First-principles data

Formula	Space group	System	Method	Remark	Total spin-up minus spin-down population of the C atoms [electrons]	Total spin-up minus spin-down population of the F atoms [electrons]	Total spin-up minus spin-down population of the Mg atoms [electrons]	Total spin-up minus spin-down population of the Si atoms [electrons]
4H-carborundum	P63mc	fluorine–magnesium complex (F_C–Mg_Si), 4H polytype, C(h) and Si(k) sites, q = 0, S = 1/2, ~C1	HSE06	this charge is never the stable one	0.23	0.11	0.03	0.63